Crystal, Symmetry, System, Functional, Remark, Result
NbSi2, P6222, interstitial Nb, RPBE + transition-state theory with r2SCAN vibrations, the same calculation in r2SCAN missed its lab check on diffusion in compounds; a lower path may exist, log10 of the defect diffusivity in the basal plane in cm²/s at 300 °C -11.0
Hf-site Cu in free-standing 1T-HfS2 single layer, -, -, dielectric-dependent range-separated hybrid r2SCAN, such values missed their lab check, trap level Et − Ev (1−/2−) 1.86 eV; trap depth Ec − Et (1−/2−) 1.19 eV; ε(-1/-2) − E_vac -5.63 eV
wurtzite BeO, P63mc, "C on Be's site, with the pure elements as reservoirs", rev-vdW-DF2 with HSE06 band edges, not checked against measurements, ΔHf (EF = E_VBM + Eg/2) 9.72 eV; lowest-formation-energy charge state at midgap 2 e
H-passivated GaN(0001) (2×2) surface with N adatoms, -, "neutral Mg atom on Ga's site, in-plane supercell area 1.05 nm²", r2SCAN+rVV10, the polar slab has an unscreened field, average magnesium–host bond length (magnesium in the third atomic layer) 2.13 angstrom; mean length of the Mg atom's bonds to the host (in the fifth atomic layer) 2.04 Å